Calculated properties

1. Zr2Co2Al [Immm]: DFT (r2SCAN) cell volume per atom 16 A^3/atom
2. RbLiZn2O3 [P42/mnm], (110) surface: r²SCAN+rVV10 surface energy per unit area 0.8 J/m^2
3. Mg2ScCr3S8 [R-3m]: DFT (r2SCAN) max. atomic moment 2.79 μB, magnetization 0.00 T, magnetic energy difference ΔE = E_other − E_FM (lowest-energy other order) -2 meV per magnetic atom
4. ZrTa2N [P4/nmm]: DFT-PBEsol net magnetic moment μ 0.0 μB/atom
5. Ta5Mo11 [Pm]: DFT (r2SCAN) elastic shear modulus 109 GPa, E 285 GPa
6. BiAuO2 [C2/c]: a fit to the RPA's screening (on r²SCAN's bands) screening parameter 1.25 Å⁻¹
7. Ba7Sr8MnO16 [C2/m]: DFT (r2SCAN) cell volume per atom 19 A^3/atom
8. ordered Ge0.5Si0.5O2 [P3_121], silver interstitial (Ag_i): r²SCAN, against HSE06's band edges E_C − E_D 1.94 eV, acceptor transition level relative to the valence band maximum 4.56 eV, trap depth of the deepest defect level, relative to the nearest band edge 1.94 eV
9. MgNiO2 [P4/mmm]: r²SCAN+U cell volume per atom 9 A^3/atom
10. Ag2Al2TeSe3 [C2], (101) surface: DFT (r2SCAN) r2SCAN E_ads(H2, molecular) -0.05 eV
11. MnV2O5 [Cmcm]: r²SCAN+rVV10 mass density 3.82 g/cm³, decomposition energy ΔE_d (compound minus competing phases) 51 meV per atom, energy of cohesion 5.95 eV atom⁻¹
12. Sr9Sn3N2 [P-3m1]: r²SCAN+rVV10 max. atomic moment 0.02 μB, magnetization 0.02 T, absolute spin polarisation at the Fermi level 26 %
13. Ag3BiSe3 [R3c]: hybrid DFT (HSE06) computed minimum vertical gap between the valence and conduction bands 1.72 eV, computed SOC-corrected band gap 0.90 eV
14. CaLaGe3 [Cmcm]: DFT (r2SCAN) net magnetic moment μ 0.0 μB/atom
15. ThHf2N4 [Cmcm], (130) slab: DFT (r2SCAN) E_vac − E_VBM 3.4 eV
16. AcTe [Fm-3m]: DFT (LDA) cell volume per atom 35 A^3/atom
17. NASICON-type sodium dizirconium tris(phosphate): hybrid DFT (HSE06) computed minimum vertical gap between the valence and conduction bands 6.21 eV
18. wurtzite-derived Zn3WN4, germanium substitutional on nitrogen (Ge_N): r²SCAN, against HSE06's band edges E_C − E_D 2.34 eV, acceptor transition level relative to the valence band maximum 2.15 eV, trap depth of the deepest defect level, relative to the nearest band edge 1.70 eV
19. scandium(III) fluoride [P6/mmm]: DFT (r2SCAN) mass density 2.37 g/cm³, decomposition energy ΔE_d (compound minus competing phases) 9 meV per atom, energy of cohesion 5.91 eV atom⁻¹ [lab value: ScF3 (Pm-3m): cohesive energy = 5.86 eV per atom (heats of formation); ScF3 (rhombohedral): density = 2.5 g/cm³]
20. Ti4N5 [I4/m], cobalt interstitial (Co_i): DFT-PBEsol Co–host binding energy for a single guest atom 0.61 eV, relaxation volume of one Co interstitial 0.5 Å³, change in total cell magnetisation on addition of one cobalt atom 1.21 μB
21. ordered LiTa0.5Nb0.5O3 [R3]: G0W0@r²SCAN (with r²SCAN's spin-orbit coupling added) computed G0W0+SOC direct band gap 5.50 eV, computed energy difference between the lowest direct and fundamental quasiparticle gaps (G₀W₀ including spin–orbit coupling) 0.07 eV
22. Sc3Cu3Sb4 [I-43d]: DFT (r2SCAN) mass density 6.75 g/cm³, decomposition energy ΔE_d (compound minus competing phases) 50 meV per atom, energy of cohesion 4.02 eV atom⁻¹
23. 4H-carborundum, silver interstitial (Ag_i): a hydrogen-like model (on r²SCAN's band mass) (remark: a hydrogen-like estimate) DD-RSH-CAM donor transition level below the conduction band minimum 0.05 eV, DD-RSH-CAM energy separation between the deepest defect level and the nearer of the VBM and CBM 0.05 eV
24. Zn15BeTa8N24 [P1]: r²SCANh computed band gap 3.5 eV
25. orthorhombic perovskite lanthanum gallium oxide, neutral oxygen vacancy (V_O): DFT (r2SCAN) vacancy-induced change in total magnetic moment 0.00 μB
26. AsSO4F3 [P2_12_12_1]: HSE06+D3 computed band gap 5.4 eV
27. B20 cobalt monosilicide, temperature: 300, doping: 20: scattering in proportion to the density of states in r²SCAN S (n-type, 10²⁰ cm⁻³, 300 K, τ ∝ 1/DOS) -76 μV K⁻¹, Seebeck coefficient at 300 K and a hole concentration of 10²⁰ cm⁻³ (scattering rate proportional to the DOS) -89 μV K⁻¹
28. Cu2MoO4 [Fddd], titanium substitutional on molybdenum (Ti_Mo): the study of a defect (r²SCAN, against HSE06's band edges, with one trapped carrier's self-interaction removed) ΔH_f of the defect at E_F = E_VBM + E_g/2 in its most favorable growth limit 1.65 eV
29. GeSiTe3 [P-31m]: r²SCAN+rVV10 formation energy -0.1 eV atom⁻¹
30. Au5GeO4 [P2_1/c], (010) slab: DFT (r2SCAN) surface energy per unit area 0.5 J/m^2
31. CuGa [Pnma], (101) slab: RPBE surface energy per unit area 0.6 J/m^2
32. ordered Hf0.9375Zr0.0625O2 [P1]: DFT (r2SCAN) B_0 205 GPa